cubic Au3TaSe4 (P-43m) was studied in r2SCAN + SOC, where its split-off energy Δso equals 0.057 eV, its valence-band spin-splitting energy equals 0.00 meV and its SOC-induced conduction-band spin splitting equals 0.00 meV.
cubic Rb2NaGaF6 (Fm-3m) was studied in r2SCAN + SOC, where its split-off energy Δso equals 0.032 eV, its valence-band spin-splitting energy equals 0.00 meV, its valence-band spin-splitting strength αv equals 0.00 eV Å, its SOC-induced conduction-band spin splitting equals 0.00 meV and its conduction band spin splitting parameter αc equals 0.00 eV Å.
rhombohedral RaSrSe2 (R-3m) was studied in r2SCAN + SOC, where its split-off energy Δso equals 0.46 eV, its valence-band spin-splitting energy equals 0.00 meV, its valence-band spin-splitting strength αv equals 0.00 eV Å, its SOC-induced conduction-band spin splitting equals 0.00 meV and its conduction band spin splitting parameter αc equals 0.00 eV Å.
Within r2SCAN + SOC, Cs3HTe (Pm-3m) is found to have a split-off energy Δso of 0.69 eV, a valence-band spin-splitting energy of 0.00 meV, a valence-band spin-splitting strength αv of 0.00 eV Å, a SOC-induced conduction-band spin splitting of 0.00 meV and a conduction band spin splitting parameter αc of 0.00 eV Å.
Within r2SCAN + SOC, cubic Na3SbS4 is found to have a split-off energy Δso of 0.044 eV, a valence-band spin-splitting energy of 0.00 meV and a SOC-induced conduction-band spin splitting of 0.00 meV.
sulvanite-type Cu3TaSe4 was studied in r2SCAN + SOC, where its split-off energy Δso equals 0.050 eV, its valence-band spin-splitting energy equals 0.00 meV, its SOC-induced conduction-band spin splitting equals 16 meV and its conduction band spin splitting parameter αc equals 0.28 eV Å.
Within r2SCAN + SOC, cubic Cd6GeO8 (Fm-3m) is found to have a split-off energy Δso of 0.018 eV, a valence-band spin-splitting energy of 0.00 meV, a valence-band spin-splitting strength αv of 0.00 eV Å, a SOC-induced conduction-band spin splitting of 0.00 meV and a conduction band spin splitting parameter αc of 0.00 eV Å.
tetragonal ThAl4C4 (I4/m) was studied in r2SCAN + SOC, where its split-off energy Δso equals 0.17 eV, its valence-band spin-splitting energy equals 0.00 meV, its valence-band spin-splitting strength αv equals 0.00 eV Å, its SOC-induced conduction-band spin splitting equals 0.00 meV and its conduction band spin splitting parameter αc equals 0.00 eV Å.
Within r2SCAN + SOC, rhombohedral Zr2Ru3Bi2 (R3m) is found to have a split-off energy Δso of 0.18 eV, a valence-band spin-splitting energy of 0.00 meV, a valence-band spin-splitting strength αv of 0.15 eV Å and a SOC-induced conduction-band spin splitting of 18 meV.
monoclinic Zn3Te2Se (Cc) was studied in r2SCAN + SOC, where its split-off energy Δso equals 0.72 eV, its valence-band spin-splitting energy equals 0.00 meV, its valence-band spin-splitting strength αv equals 0.06 eV Å and its SOC-induced conduction-band spin splitting equals 0.00 meV.
CuAu-ordered GaAlAs2 (P-4m2) was studied in r2SCAN + SOC, where its split-off energy Δso equals 0.31 eV, its valence-band spin-splitting energy equals 0.00 meV, its SOC-induced conduction-band spin splitting equals 1 meV and its conduction band spin splitting parameter αc equals 0.11 eV Å.
tetragonal CsRb2NbTe4 (I-42m) was studied in r2SCAN + SOC, where its split-off energy Δso equals 0.40 eV, its valence-band spin-splitting energy equals 6 meV, its valence-band spin-splitting strength αv equals 0.15 eV Å, its SOC-induced conduction-band spin splitting equals 0.00 meV and its conduction band spin splitting parameter αc equals 0.06 eV Å.